DFT results

bromoform (CHBr<sub>3</sub>) in P6<sub>3</sub>, #173 (at a pressure of 4 GPa) was studied in r2SCAN+D3(BJ), where its calculated VBM–CBM gap equals 3.60 eV. Within TM, TaRu in P4/mmm, #123 (under biaxial strain of +0.5% in the (100) plane) is found to have a reflectance R at λ = 589 nm of 50.84 %, a n at 589 nm of 4.194, an extinction coefficient k at 589 nm of 2.673, a n at 193 nm of 1.261 and an extinction coefficient k at 193 nm of 3.193. Within LDA, Sc<sub>5</sub>SiS<sub>4</sub> in I4/m, #87 is found to have an electronic DOS in a window of about ±0.2 eV centered on the Fermi energy of 0.419 states/eV per atom. 4H-ZnS in P6<sub>3</sub>mc, #186 (strained +5.4% in shear between [0001] and [1-100]) was studied in r²SCAN, where its harmonic mean of the directional hole effective masses equals 0.471 mₑ, its strain energy E<sub>s</sub> equals 5.460 meV atom⁻¹ and its shearing stress equals 1.642 GPa. Experiment gives unstrained ZnS (phase not stated) a hole mass of 0.58 m_e (300 K, zincblende and wurtzite not distinguished). Within PET-MAD-S 1.6 (machine-learned potential), In<sub>2</sub>AlAs<sub>3</sub> in I4/mmm, #139 is found to have a volume of 21.4 Å³ per atom. Within r²SCAN, Al<sub>2</sub>TiO<sub>5</sub> in Pnnm, #58 (at a pressure of 20 GPa) is found to have a maximum first-shell bond length around titanium of 1.785 Å and a volume change of -10.20 %. Bi12ZrO20 in I23 was studied in r²SCAN, where its calculated smallest valence-to-conduction band gap at the same k-point equals 3.114 eV. Fe<sub>2</sub>Ni<sub>9</sub>Si in P4/mmm, #123 was studied in GGA-PBEsol, where its transverse acoustic velocity v<sub>T</sub> in polycrystalline form equals 3.471 km/s and its Debye temperature Θ<sub>D</sub> from the average sound velocity equals 526.4 K.